K2CeBiSe4 (space group P2/m, #10) / r2SCAN+rVV10 / mean K Bader volume: 21.6 Å^3 / mean Ce Bader volume: 21.4 Å^3 / mean Bi Bader volume: 24.1 Å^3 / mean Se Bader volume: 38.9 Å^3